First-principles data

According to r²SCAN+D3(BJ), the tetragonal Na3Cl2Br(110) surface in #139 (t_film = 5.7 Å) has an IP of 7.00 eV. At the RPBE+D3 level, monoclinic Bi2Te2Se in #10 shows a formation energy of -0.29 eV per atom. Experimentally, Bi2Te2Se (R-3m) has a formation enthalpy of -112 kJ/mol, or -0.232 eV/atom. At the PBE+D3(BJ) level, a free-standing 2D crystal of monoclinic W3S4Se2 in #8 (2L) shows a cleavage energy E_cl of 0.60 J/m^2. According to DFT-LDA, Ge2BiSbTe4Se in Cm (remark: doubtful: the cell and its end members may not have kept one structure) has an alloy formation enthalpy from the Cm parent compounds Ge2BiSbTe5 and Ge2BiSbSe5 of 1.749 meV/atom.